Simulation summary

When cubic scandium(III) nitride in No. 225 (tensile axis ∥ [110], all other σij = 0) is calculated with r²SCAN, the interatomic distance of the most elongated Sc-N neighbor pair at 0% strain in tension is 2.249 Å, the interatomic distance of the most elongated Sc-N neighbor pair at 1% strain in tension is 2.259 Å, the interatomic distance of the most elongated Sc-N neighbor pair at 2.5% strain in tension is 2.274 Å and the interatomic distance of the most elongated Sc-N neighbor pair at 5% strain in tension is 2.301 Å.